DFT results

Al1 As2 B2 P1 [Imm2], Si$_{As}$ center, 1 out of 18
functional: MACE-MPA-0 (machine-learned potential)
substitution energy: 0.46 eV

1T-NbS2 [P-3m1], Bi substituting for S, 1 in 18
functional: r2SCAN+D3(BJ)
substitution energy: 2.17 eV

Ba2 La1 O6 Ru1 [P$\bar{1}$], Si$_{Ru}$ center, 1 out of 4
functional: DFT (PBEsol)
remark: not the ground state
substitution energy: -4.08 eV

Au5 La1 [P6/mmm], Sc$_{La}$ center, 1 out of 6
functional: DFT (PBEsol)
substitution energy: 1.20 eV